First-principles data

- Ca$_3$Ag$_2$Zn (Cmmm): PET-OMat-S (machine-learned potential) V/N 26 A^3/atom
- wakefieldite (YVO$_4$), chromium-on-yttrium substitution, 1/8 substitution: PBEsol+DMFT highest long-lived on-site d-electron moment in the paramagnetic (PM) phase 2.942 Bohr magnetons, maximum equal-time d-shell moment 3.083 Bohr magnetons
- Zr$_3$Se$_4$Te$_2$ (C2/m), sheet, layer number N = 1: rVV10 work function φ 5.1 eV
- akimotoite (MgSiO$_3$) (R$\bar{3}$), chromium-on-silicon substitution, 1/8 substitution: r2SCAN unit cell dimension a 4.762 Å, c lattice constant 13.58 Å, average distance from the dopant site to its 6 nearest neighbors 1.900 Å, relative change in mean atomic volume 1.486 %